Calculations on interstitial Ru in zinc-blende InSb (F-43m) with r²SCAN+rVV10 (remark: the guest may have taken a host atom's site) yield a dNN(Ru–Sb) at q = +2 of 2.59 angstrom.